Compound  Method  Remark  Result
Cl on O's site in amorphous In-Ga oxide (In:Ga = 3:1)  HSE  a learned potential made the glass; not checked against measurements  width (standard deviation) of the distribution over sites of V_O filling energies (from half a molecule of Cl2, charge going from +2 to +1, EF = E_CBM) 0.61 eV
F occupying the oxygen site in a-In2O3  r²SCAN  a learned potential made the glass; not checked against measurements; the sites that gave a value needn't be typical  width (standard deviation) of the distribution over sites of V_O filling energies (from half a molecule of F2, charge going from 0 to +1, EF = E_CBM) 0.29 eV
F_O defect in a-In-Ga-Zn-O with a cation ratio of In:Ga:Zn = 5:1:3  r²SCAN  a learned potential made the glass; not checked against measurements; the sites that gave a value needn't be typical  width (standard deviation) of the distribution over sites of V_O filling energies (from half a molecule of F2, charge going from +2 to +1, EF = E_CBM) 0.40 eV